With r2SCAN, we obtain for AuYO (P4/nmm) a formation energy from the elements of -2.45 eV atom⁻¹.
With HSE12s, we obtain for a neutral Ba vacancy (site 1 of 2) in Ba3Ti2MoO9 (P-3m1) (30-atom cell) an average DOS within approximately ±0.4 eV of the Fermi level of 0.233 states/eV per atom.